Computed values

Formula  Case  Method  Remark  net Bader charge of the cobalt atom in the ground state [e]  QTAIM charge of Co in the presence of the core hole, including the hole's charge [e]  Ground-state local spin moment of Co [Bohr magnetons]  Local spin moment ms(Co) with the core hole present [Bohr magnetons]
clean Co(0001) surface  surface Co atom (bonded to 9 Co, and to W of the adsorbate; level with the adsorbate-free surface's top heavy atom) beside the adsorbed product of the step WF5* → WF4* + F* (earlier: WF6 dissociates at its bond to F), coverage 1.19 × 10¹⁴ cm⁻²  r2SCAN on r2SCAN+rVV10 geometries  the product may have lower forms  -0.37  -0.37  1.07  0.15